Relaxed structures from a DFT study of an O vacancy near the interface of orthorhombic HfO2(100) on amorphous SiO2

They can include metastable forms and reference structures, such as a clean host or a free molecule. Learned potentials proposed many of the starting structures, and made any amorphous part.

A periodic cell (Hf50O173Si37), relaxed in r2SCAN:
260
Lattice="11.2608 0 0 0.0512 11.2991 0 0 0 25.829" pbc="T T T"
O 11.155 10.232 0.035
O 2.869 6.012 0.132
O 6.697 1.092 0.186
O 4.941 7.649 0.186
O 7.245 8.847 0.242
O 9.265 1.931 0.317
O 0.352 6.77 0.294
O 2.449 10.916 0.364
O 4.826 4.125 0.455
Hf 2.407 1.853 0.933
Hf 9.081 4.128 0.973
Hf 1.094 4.971 0.963
Hf 3.548 9.285 1.038
Hf 11.259 8.577 1.171
Hf 4.618 5.89 1.263
Hf 6.814 10.679 1.254
Hf 10.429 0.627 1.44
Hf 5.876 2.798 1.395
Hf 8.201 7.382 1.385
O 8.766 10.717 1.744
O 4.222 1.584 1.772
O 10.879 3.693 1.852
O 6.561 6.175 1.86
O 1.865 8.417 1.866
O 0.965 1.097 2.45
O 7.694 3.316 2.447
O 2.038 3.398 2.438
O 5.314 10.049 2.372
O 9.901 7.905 2.536
O 8.874 5.598 2.571
O 4.17 7.877 2.611
O 3.238 5.57 2.652
O 11.012 10.195 2.667
O 6.461 1.012 2.759
O 0.743 6.119 2.932
O 7.492 8.65 2.964
O 3.02 10.667 3.014
O 9.787 1.618 3.129
O 5.316 3.976 3.069
Hf 4.58 0.5 3.585
Hf 0.287 2.848 3.614
Hf 7.057 5.096 3.647
Hf 2.442 7.311 3.596
Hf 9.263 9.665 3.699
Hf 5.65 8.563 3.934
Hf 7.936 1.812 4.038
Hf 3.448 4.068 4.019
Hf 10.294 6.288 4.01
Hf 1.27 10.848 3.974
O 3.521 1.97 4.465
O 10.33 4.234 4.512
O 5.817 6.502 4.461
O 1.268 8.757 4.485
O 8.094 11.049 4.524
O 0.538 1.299 5.032
O 9.561 8.087 5.036
O 5.078 10.325 4.995
O 7.293 3.568 5.062
O 2.772 5.821 5.109
O 1.697 3.55 5.21
O 8.463 5.814 5.19
O 3.942 8.066 5.207
O 10.7 10.353 5.255
O 6.225 1.293 5.385
O 4.673 4.25 5.747
O 0.204 6.521 5.719
O 6.947 8.786 5.654
O 2.482 11.059 5.708
O 9.17 2.033 5.758
Hf 2.329 1.815 6.267
Hf 9.102 4.082 6.282
Hf 4.593 6.339 6.253
Hf 0.113 8.617 6.256
Hf 6.872 10.827 6.27
Hf 10.368 0.648 6.613
Hf 1.403 5.136 6.646
Hf 8.137 7.411 6.573
Hf 3.667 9.653 6.572
Hf 5.866 2.875 6.688
O 6.444 6.207 7.083
O 1.956 8.522 7.108
O 4.131 1.738 7.195
O 10.941 3.976 7.157
O 8.673 10.825 7.17
O 0.881 1.159 7.617
O 9.921 7.937 7.618
O 5.416 10.22 7.623
O 7.651 3.431 7.69
O 3.196 5.661 7.695
O 8.805 5.683 7.814
O 4.322 7.951 7.783
O 11.035 10.197 7.82
O 2.054 3.397 7.897
O 6.476 1.199 8.075
O 0.829 6.245 8.342
O 7.549 8.55 8.276
O 9.785 1.757 8.419
O 3.091 10.777 8.359
O 5.283 3.968 8.459
Hf 0.242 2.907 8.924
Hf 6.978 5.233 8.872
Hf 2.558 7.445 8.856
Hf 9.247 9.707 8.865
Hf 4.686 0.631 8.958
Hf 10.252 6.406 9.172
Hf 5.711 8.694 9.226
Hf 1.252 10.833 9.19
Hf 7.98 1.894 9.344
Hf 3.449 4.085 9.33
O 1.238 8.75 9.627
O 5.722 6.6 9.658
O 10.325 4.356 9.812
O 8.277 11.197 9.91
O 3.633 2.02 10.049
O 0.613 1.281 10.164
O 9.652 8.136 10.201
O 5.226 10.456 10.241
O 7.368 3.712 10.318
O 2.78 5.863 10.275
O 8.433 5.966 10.377
O 3.91 8.232 10.412
O 10.706 10.366 10.391
O 1.607 3.587 10.501
O 7.099 8.903 10.833
O 6.341 1.417 10.853
O 0.12 6.54 11.027
O 9.195 2.238 11.142
O 4.677 4.397 11.115
O 2.267 10.88 11.05
Hf 4.462 6.541 11.426
Hf 0.233 8.657 11.433
Hf 9.108 4.28 11.478
Hf 2.169 1.678 11.562
Hf 6.881 10.78 11.627
Hf 10.116 0.497 11.728
Hf 8.325 7.549 11.784
Hf 5.993 3.137 11.874
Hf 1.356 5.213 11.87
O 6.394 6.502 12.119
O 1.94 8.401 12.301
Hf 3.375 9.744 12.45
O 10.833 4 12.586
O 8.512 11.232 12.593
O 0.37 1.596 12.699
O 2.501 3.306 12.905
O 3.127 5.938 12.899
O 9.95 8.218 12.851
O 3.253 0.641 13.009
O 8.81 5.867 12.967
O 11.052 10.347 12.974
O 7.422 3.919 13.125
O 4.696 8.016 13.075
O 5.451 10.777 13.12
O 5.293 2.167 13.404
O 7.352 8.466 13.406
Si 6.154 7.432 13.49
Si 0.039 2.878 13.698
O 0.851 5.908 13.713
Si 4.661 0.759 13.838
Si 10.391 9.289 14.022
Si 7.772 5.243 14.07
Si 2.311 6.108 14.348
O 2.826 9.809 14.351
Si 2.095 3.373 14.516
O 6.506 6.208 14.55
O 10.167 2.282 14.697
O 0.376 8.664 14.828
O 9.23 9.635 15.099
O 2.64 4.751 15.186
O 2.589 7.373 15.295
Si 1.927 8.864 15.274
O 8.591 4.967 15.43
O 4.661 0.72 15.475
O 2.627 2.199 15.477
O 0.148 0.205 15.934
Si 10.592 1.588 16.113
O 9.369 7.361 16.339
Si 3.934 1.886 16.361
O 4.834 3.247 16.484
Si 9.132 8.951 16.582
Si 9.289 5.787 16.651
O 9.19 1.268 16.835
O 1.756 9.511 16.767
O 0.225 2.616 17.015
O 10.701 5.065 16.971
Si 0.486 10.439 17.148
O 7.306 3.079 17.256
O 7.691 9.175 17.353
O 10.375 9.582 17.426
Si 5.856 3.655 17.668
O 3.537 1.455 17.884
Si 8.44 2.173 17.94
Si 10.909 3.796 17.974
O 5.968 5.234 18.044
O 8.519 5.58 18.037
O 0.776 0.029 18.464
O 9.558 3.142 18.621
Si 6.977 8.921 18.82
O 7.736 1.144 18.95
Si 7.22 5.828 18.924
O 5.386 2.88 19.003
O 5.361 9.051 19.109
O 0.603 4.264 19.185
O 7.231 7.394 19.232
Si 4.151 1.9 19.328
O 1.125 6.872 19.591
O 7.688 9.934 19.853
Si 0.231 10.953 19.92
O 9.936 11.281 19.897
Si 8.306 0.085 20.023
O 4.704 0.608 20.107
O 0.471 9.376 20.051
Si 1.063 5.385 20.245
O 7.351 5.044 20.323
O 2.997 8.646 20.329
O 3.179 2.652 20.403
Si 1.447 8.192 20.49
Si 4.6 8.761 20.538
O 2.549 5.105 20.797
O 0.837 0.483 21.125
O 4.98 4.376 21.191
O 5.154 7.431 21.288
Si 3.464 3.932 21.39
O 7.982 0.689 21.459
Si 6.505 4.59 21.618
O 0.129 5.446 21.582
O 4.949 9.91 21.632
Si 4.616 0.19 21.673
O 0.996 7.876 22.017
O 7.15 3.205 22.127
O 3.169 0.457 22.277
Si 7.169 1.631 22.447
Si 1.605 0.683 22.517
O 5.668 1.042 22.562
O 6.472 5.746 22.764
Si 0.416 6.546 22.755
Si 5.445 7.007 22.829
O 3.261 3.732 22.991
O 1.32 2.152 23.137
O 4.069 6.676 23.597
O 10.331 6.698 23.634
O 1.197 10.892 23.639
O 6.165 8.203 23.687
O 8.028 1.479 23.808
O 1.595 6.179 23.79
Si 2.453 2.864 24.099
Si 2.796 6.934 24.599
O 3.279 1.749 24.907
O 2.638 8.466 25.105
Si 10.146 6.42 25.235
Si 5.876 8.68 25.188
Si 1.136 11.074 25.226
Si 7.88 1.956 25.305
O 1.852 3.581 25.482
O 10.638 4.778 25.519
O 5.205 10.105 25.578
O 7.386 3.45 25.67
O 0.582 1.241 25.759
O 8.597 5.884 25.792
O 9.651 7.972 25.815

A periodic cell (Hf50O173Si37, charge -2), relaxed in r2SCAN:
260
Lattice="11.2608 0 0 0.0512 11.2991 0 0 0 25.829" pbc="T T T"
O 11.188 10.223 0.025
O 2.876 6.017 0.144
O 6.714 1.092 0.159
O 4.936 7.653 0.201
O 7.25 8.85 0.239
O 9.288 1.931 0.306
O 0.366 6.781 0.296
O 4.849 4.145 0.417
O 2.475 10.933 0.373
Hf 2.42 1.862 0.937
Hf 9.094 4.139 0.975
Hf 1.105 4.981 0.985
Hf 3.568 9.318 1.108
Hf 11.281 8.583 1.186
Hf 4.631 5.887 1.283
Hf 6.836 10.694 1.263
Hf 10.453 0.626 1.44
Hf 5.885 2.815 1.375
Hf 8.215 7.397 1.398
O 8.788 10.719 1.725
O 4.238 1.6 1.76
O 10.892 3.696 1.841
O 6.577 6.189 1.846
O 1.883 8.426 1.88
O 0.992 1.1 2.438
O 7.702 3.327 2.419
O 2.046 3.408 2.415
O 5.342 10.057 2.39
O 9.919 7.914 2.544
O 8.885 5.611 2.563
O 4.184 7.888 2.638
O 6.482 1.024 2.714
O 3.231 5.579 2.65
O 11.03 10.205 2.665
O 0.748 6.124 2.922
O 5.319 4.014 3.021
O 7.508 8.655 2.966
O 3.053 10.667 3.005
O 9.808 1.624 3.104
Hf 4.63 0.522 3.612
Hf 0.305 2.851 3.62
Hf 7.07 5.116 3.649
Hf 2.46 7.318 3.63
Hf 9.286 9.668 3.722
Hf 7.955 1.821 4.018
Hf 3.453 4.08 4.025
Hf 10.307 6.295 4.027
Hf 5.671 8.575 3.974
Hf 1.302 10.847 3.989
O 3.525 1.982 4.441
O 10.335 4.234 4.482
O 5.833 6.515 4.45
O 1.283 8.76 4.489
O 8.098 11.06 4.5
O 0.554 1.301 5.018
O 7.303 3.571 5.019
O 9.567 8.091 5.043
O 5.083 10.337 5.019
O 2.776 5.828 5.111
O 1.71 3.557 5.196
O 8.478 5.816 5.187
O 3.957 8.076 5.23
O 10.726 10.344 5.242
O 6.191 1.307 5.28
O 9.175 2.022 5.72
O 4.685 4.266 5.703
O 0.22 6.523 5.71
O 6.955 8.799 5.665
O 2.504 11.061 5.706
Hf 2.348 1.825 6.292
Hf 9.117 4.081 6.281
Hf 4.593 6.354 6.282
Hf 0.119 8.617 6.288
Hf 6.875 10.877 6.283
Hf 10.382 0.641 6.616
Hf 5.877 2.883 6.646
Hf 8.134 7.417 6.601
Hf 3.684 9.673 6.634
Hf 1.415 5.134 6.675
O 10.959 3.967 7.112
O 6.442 6.21 7.066
O 1.965 8.531 7.124
O 8.702 10.767 7.123
O 4.162 1.722 7.173
O 0.914 1.138 7.601
O 7.658 3.432 7.621
O 9.928 7.924 7.625
O 3.204 5.676 7.693
O 5.456 10.221 7.658
O 8.794 5.681 7.814
O 4.328 7.959 7.811
O 11.054 10.192 7.821
O 6.552 1.166 7.892
O 2.06 3.407 7.893
O 9.814 1.738 8.333
O 0.816 6.252 8.339
O 7.549 8.516 8.299
O 5.275 3.96 8.381
O 3.122 10.781 8.384
Hf 0.237 2.904 8.93
Hf 6.978 5.223 8.887
Hf 2.565 7.43 8.886
Hf 9.24 9.69 8.882
Hf 4.81 0.669 8.985
Hf 10.232 6.361 9.21
Hf 1.282 10.829 9.198
Hf 7.996 1.905 9.287
Hf 5.724 8.694 9.293
Hf 3.513 4.051 9.389
O 10.301 4.328 9.721
O 5.744 6.609 9.679
O 1.251 8.749 9.651
O 8.24 11.176 9.834
O 3.584 2.004 9.975
O 0.631 1.271 10.155
O 7.343 3.681 10.186
O 9.621 8.118 10.232
O 2.763 5.834 10.28
O 5.16 10.446 10.278
O 8.399 5.957 10.422
O 3.899 8.197 10.442
O 10.711 10.35 10.374
O 6.275 1.415 10.535
O 1.607 3.567 10.525
O 7.09 8.955 10.874
O 9.267 2.172 10.992
O 0.115 6.521 11.02
O 4.77 4.406 11.062
O 2.257 10.896 11.102
Hf 0.198 8.626 11.437
Hf 9.005 4.238 11.543
Hf 4.457 6.472 11.454
Hf 2.22 1.699 11.559
Hf 6.827 10.947 11.623
Hf 10.152 0.494 11.693
Hf 8.243 7.534 11.833
Hf 1.323 5.187 11.871
Hf 6.241 3.181 12.023
O 6.336 6.589 12.205
O 1.901 8.366 12.311
Hf 3.377 9.702 12.404
O 8.547 11.186 12.508
O 10.805 3.965 12.595
O 0.407 1.556 12.724
O 3.508 0.83 12.924
O 2.491 3.33 12.924
O 3.088 5.904 12.898
O 9.924 8.084 12.906
O 11.008 10.255 12.953
O 6.145 1.444 13.088
O 8.47 5.644 13.068
O 4.577 8.004 13.094
O 5.35 10.45 13.125
O 7.333 8.54 13.411
Si 6.072 7.585 13.54
Si 4.908 0.626 13.727
Si 0.037 2.854 13.69
O 0.816 5.903 13.721
O 6.371 4.11 13.808
Si 10.35 9.219 14.017
Si 7.36 5.288 14.261
Si 2.281 6.114 14.337
O 2.737 9.896 14.292
Si 2.082 3.38 14.527
O 10.164 2.261 14.701
O 6.364 6.539 14.749
O 0.339 8.656 14.867
O 9.213 9.612 15.115
O 2.592 4.769 15.213
O 2.583 7.407 15.245
Si 1.908 8.893 15.22
O 4.819 0.855 15.35
O 2.661 2.208 15.478
O 8.299 5.051 15.581
O 0.168 0.196 15.933
Si 10.598 1.567 16.102
Si 4.013 1.921 16.286
O 9.368 7.36 16.407
O 4.84 3.318 16.488
Si 9.139 8.951 16.602
Si 9.204 5.786 16.683
O 1.779 9.512 16.742
O 9.198 1.225 16.827
O 10.605 4.985 16.876
O 0.219 2.586 17.033
Si 0.508 10.427 17.136
O 7.313 3.049 17.233
O 7.709 9.193 17.403
O 10.39 9.588 17.437
Si 5.892 3.681 17.651
O 3.667 1.416 17.813
Si 8.431 2.131 17.913
Si 10.858 3.781 17.941
O 6.045 5.25 18.055
O 8.611 5.612 18.174
O 0.803 0.005 18.468
O 9.536 3.096 18.619
O 7.709 1.099 18.91
Si 6.981 8.927 18.853
O 5.425 2.91 18.994
Si 7.26 5.838 18.983
O 5.36 9.059 19.121
O 0.531 4.303 19.15
Si 4.207 1.898 19.275
O 7.226 7.406 19.288
O 1.099 6.883 19.588
O 7.674 9.935 19.912
Si 0.224 10.953 19.913
O 9.929 11.286 19.871
Si 8.299 0.09 20.017
O 4.757 0.629 20.098
O 0.447 9.377 20.078
Si 1.026 5.39 20.227
O 3.198 2.649 20.326
O 2.982 8.643 20.308
O 7.352 5.057 20.385
Si 1.433 8.194 20.492
Si 4.582 8.765 20.538
O 2.517 5.078 20.745
O 0.811 0.483 21.131
O 4.956 4.399 21.175
Si 3.446 3.916 21.343
O 5.135 7.443 21.302
O 7.999 0.756 21.43
O 0.124 5.451 21.586
O 4.904 9.92 21.631
Si 4.616 0.207 21.66
Si 6.469 4.603 21.652
O 1.006 7.871 22.021
O 3.164 0.516 22.225
O 7.094 3.216 22.175
Si 1.599 0.695 22.514
Si 7.169 1.637 22.46
O 5.684 1.009 22.573
O 6.43 5.756 22.794
Si 0.421 6.546 22.768
O 3.235 3.711 22.942
Si 5.417 7.029 22.851
O 1.293 2.158 23.133
O 4.042 6.699 23.605
O 10.335 6.711 23.637
O 1.241 10.891 23.636
O 6.142 8.226 23.698
O 8.056 1.477 23.798
O 1.596 6.184 23.801
Si 2.44 2.869 24.09
Si 2.783 6.957 24.631
O 3.276 1.753 24.881
O 2.625 8.486 25.126
Si 10.157 6.433 25.245
Si 5.867 8.688 25.213
Si 1.169 11.07 25.23
Si 7.905 1.956 25.301
O 1.858 3.593 25.47
O 10.651 4.793 25.516
O 7.41 3.453 25.644
O 5.203 10.114 25.601
O 0.6 1.238 25.744
O 8.609 5.896 25.79
O 9.666 7.985 25.822

A periodic cell (Hf50O173Si37, charge +1, net moment 1 μB), relaxed in r2SCAN:
260
Lattice="11.2608 0 0 0.0512 11.2991 0 0 0 25.829" pbc="T T T"
O 11.142 10.24 0.015
O 6.705 1.089 0.146
O 2.855 6.018 0.136
O 4.924 7.655 0.176
O 7.23 8.845 0.241
O 9.267 1.93 0.309
O 0.331 6.765 0.297
O 4.833 4.131 0.433
O 2.437 10.918 0.354
Hf 2.403 1.846 0.919
Hf 9.074 4.12 0.946
Hf 1.079 4.963 0.935
Hf 3.535 9.286 1.024
Hf 11.25 8.581 1.148
Hf 4.611 5.891 1.244
Hf 6.806 10.685 1.227
Hf 10.424 0.623 1.417
Hf 5.876 2.792 1.357
Hf 8.195 7.38 1.373
O 8.756 10.708 1.733
O 4.224 1.58 1.756
O 10.871 3.689 1.833
O 6.55 6.178 1.851
O 1.85 8.416 1.864
O 0.955 1.091 2.427
O 7.683 3.314 2.42
O 2.031 3.393 2.436
O 5.316 10.044 2.357
O 9.9 7.899 2.523
O 3.247 5.563 2.649
O 8.865 5.59 2.558
O 4.159 7.875 2.596
O 11.004 10.189 2.647
O 6.462 1.006 2.736
O 0.74 6.102 2.925
O 7.49 8.633 2.965
O 3.017 10.664 2.989
O 9.776 1.616 3.112
O 5.31 3.956 3.054
Hf 4.578 0.495 3.556
Hf 0.277 2.842 3.59
Hf 7.042 5.088 3.621
Hf 2.431 7.297 3.572
Hf 9.252 9.658 3.671
Hf 5.641 8.55 3.906
Hf 1.263 10.838 3.94
Hf 7.927 1.81 4.009
Hf 3.442 4.053 3.999
Hf 10.286 6.278 3.985
O 3.511 1.955 4.449
O 10.323 4.226 4.502
O 5.804 6.491 4.45
O 1.26 8.746 4.474
O 8.094 11.047 4.518
O 0.526 1.284 4.989
O 7.284 3.561 5.045
O 9.553 8.077 5.021
O 5.07 10.313 4.973
O 2.756 5.806 5.101
O 1.694 3.532 5.224
O 8.45 5.807 5.174
O 3.928 8.053 5.188
O 10.683 10.342 5.23
O 6.211 1.287 5.375
O 6.939 8.78 5.641
O 9.156 2.034 5.741
O 4.667 4.242 5.734
O 0.19 6.507 5.714
O 2.476 11.047 5.681
Hf 2.315 1.788 6.238
Hf 4.576 6.327 6.229
Hf 0.101 8.6 6.221
Hf 6.86 10.813 6.236
Hf 9.087 4.079 6.254
Hf 8.127 7.402 6.545
Hf 3.661 9.637 6.534
Hf 10.345 0.638 6.56
Hf 1.389 5.121 6.635
Hf 5.85 2.872 6.667
O 10.924 3.961 7.144
O 6.432 6.203 7.066
O 1.938 8.533 7.103
O 4.112 1.748 7.186
O 8.642 10.842 7.186
O 0.844 1.142 7.541
O 9.902 7.936 7.609
O 5.404 10.214 7.601
O 7.631 3.43 7.678
O 3.18 5.648 7.684
O 8.8 5.676 7.801
O 4.309 7.943 7.762
O 11.005 10.179 7.777
O 2.01 3.396 7.97
O 6.464 1.192 8.086
O 0.811 6.242 8.334
O 7.537 8.548 8.258
O 3.084 10.776 8.319
O 9.763 1.765 8.412
O 5.259 3.967 8.458
Hf 6.958 5.232 8.837
Hf 2.545 7.431 8.831
Hf 9.231 9.701 8.835
Hf 4.667 0.62 8.918
Hf 0.185 2.903 8.903
Hf 10.238 6.417 9.148
Hf 1.233 10.79 9.094
Hf 5.696 8.695 9.195
Hf 7.951 1.909 9.334
Hf 3.436 4.077 9.346
O 5.701 6.594 9.639
O 1.219 8.725 9.615
O 10.339 4.373 9.817
O 0.699 1.262 10.018
O 3.641 1.998 10.048
O 8.349 11.223 9.998
O 9.639 8.147 10.196
O 5.213 10.458 10.222
O 7.344 3.722 10.302
O 2.752 5.862 10.266
O 10.721 10.365 10.337
O 8.411 5.98 10.351
O 3.896 8.235 10.393
O 1.675 3.56 10.718
O 7.091 8.917 10.795
O 6.35 1.413 10.882
O 0.085 6.561 11.044
O 2.275 10.846 10.996
O 9.178 2.267 11.126
O 4.658 4.378 11.128
Hf 4.461 6.54 11.386
Hf 0.208 8.68 11.418
Hf 2.148 1.569 11.456
Hf 9.059 4.314 11.451
Hf 9.923 0.432 11.642
Hf 6.81 10.759 11.653
Hf 8.308 7.563 11.761
Hf 5.988 3.134 11.884
Hf 1.308 5.284 11.912
O 6.382 6.523 12.102
O 1.919 8.376 12.292
Hf 3.35 9.723 12.42
O 0.264 1.53 12.475
O 10.796 4.069 12.543
O 8.405 11.257 12.664
O 9.933 8.197 12.849
O 3.155 5.878 12.863
O 8.784 5.879 12.949
O 10.962 10.349 12.926
O 3.139 0.729 13.016
O 4.664 8.019 13.049
O 7.405 3.93 13.136
O 5.337 10.828 13.095
O 7.299 8.535 13.347
O 5.168 2.227 13.392
Si 0.143 2.84 13.387
O 1.735 3.286 13.523
Si 6.136 7.459 13.467
Si 4.552 0.81 13.833
O 0.945 5.91 13.824
Si 10.367 9.281 14.013
Si 7.765 5.263 14.077
Si 2.446 6.177 14.341
O 2.791 9.889 14.299
O 6.512 6.256 14.537
O 10.635 2.445 14.72
O 0.389 8.7 14.795
O 9.218 9.591 15.111
Si 2.008 3.675 15.185
O 2.682 7.481 15.23
Si 1.935 8.923 15.243
O 3.006 4.937 15.255
O 8.582 4.989 15.434
O 4.588 0.745 15.463
O 2.613 2.303 15.743
O 0.22 0.209 15.942
Si 10.765 1.637 16.126
O 9.431 7.335 16.379
Si 3.98 1.87 16.474
O 9.254 1.421 16.624
O 4.871 3.229 16.582
Si 9.156 8.922 16.607
Si 9.301 5.76 16.681
O 1.782 9.513 16.755
O 10.687 4.98 16.991
O 0.316 2.565 17.185
O 7.342 3.093 17.241
Si 0.516 10.435 17.161
O 7.725 9.133 17.392
O 10.396 9.595 17.422
Si 5.916 3.647 17.741
Si 8.482 2.145 17.845
O 3.674 1.365 17.985
Si 10.902 3.762 18.055
O 6.005 5.222 18.125
O 8.543 5.566 18.075
O 0.802 0.016 18.475
O 7.819 0.99 18.737
O 9.551 3.072 18.651
Si 7.015 8.9 18.868
Si 7.264 5.816 18.996
O 5.512 2.838 19.077
O 5.398 9.039 19.14
O 0.575 4.261 19.254
O 7.277 7.381 19.302
Si 4.273 1.865 19.417
O 1.138 6.863 19.614
O 7.729 9.919 19.895
Si 0.262 10.948 19.936
O 9.971 11.288 19.946
Si 8.334 0.085 19.97
O 0.486 9.368 20.06
O 4.837 0.597 20.214
Si 1.058 5.387 20.29
O 3.012 8.638 20.322
O 3.265 2.639 20.436
O 7.41 5.028 20.392
Si 1.465 8.188 20.502
Si 4.613 8.737 20.553
O 2.537 5.079 20.832
O 0.907 0.484 21.112
O 4.994 4.446 21.173
O 7.941 0.838 21.315
O 5.156 7.397 21.29
Si 3.502 3.94 21.407
O 0.112 5.461 21.61
Si 6.509 4.604 21.665
O 4.945 9.856 21.682
Si 4.672 0.141 21.761
O 1.021 7.881 22.034
O 7.069 3.208 22.226
O 3.216 0.453 22.316
Si 1.648 0.687 22.516
Si 7.18 1.625 22.458
O 5.737 0.934 22.684
O 6.472 5.753 22.812
Si 0.41 6.564 22.77
Si 5.438 7.006 22.84
O 3.326 3.735 23.012
O 1.365 2.163 23.122
O 4.053 6.689 23.601
O 10.32 6.729 23.635
O 1.203 10.898 23.624
O 6.158 8.211 23.684
O 8.108 1.45 23.777
O 1.578 6.173 23.808
Si 2.489 2.867 24.096
Si 2.782 6.939 24.601
O 3.301 1.75 24.915
O 2.61 8.469 25.109
Si 10.13 6.424 25.225
Si 5.864 8.684 25.181
Si 1.129 11.078 25.208
Si 7.9 1.943 25.267
O 1.862 3.578 25.474
O 10.627 4.776 25.494
O 7.395 3.437 25.628
O 5.192 10.109 25.569
O 0.579 1.246 25.74
O 8.587 5.883 25.784
O 9.636 7.978 25.807
